[r2SCAN] Pb3SnSe3Te (R3m): conduction-band effective mass = 0.16 m₀
[r2SCAN] Cu2HgPbTe4 (I-42m): lattice parameter along the a axis = 6.295 Å, c = 12.58 Å, density ρ = 6.964 g cm⁻³, average nearest-neighbor distance = 2.658 Å, avg. distance from Cu to its 4 NNs = 2.582 Å
[HSE06] ordered La5Mg0.5Cd0.5 (I4/mmm): average volume per atom = 36 Å3/atom
[r2SCAN] WNi4 (I4/m), -1.2% uniaxial deformation along [110]: c = 3.539 Å, density ρ = 12.29 g cm⁻³, average nearest-neighbor distance = 2.500 Å, minimum first-shell coordination distance d_min of W = 2.511 Å, d_max from W to its first coordination shell = 2.539 Å, average transverse strain = 0.428 %; vs expt.: unstrained WNi4 (tetragonal b.c., ordered, I4/m): a = 5.73, c = 3.553 Å (X-ray diffraction)